Computed values

| formula | case | functional | remark | solute binding energy at the most stable site relative to an interstitial site in bulk W, negative if bound [eV] |
|---|---|---|---|---|
| nitrogen solute at the Σ9 (114)[1$\bar{1}$0] coincidence-site-lattice symmetric tilt boundary in bcc tungsten | Γ = 1/0.85 atoms/nm² | RPBE | the same calculation in r2SCAN missed its lab check | -2.42 |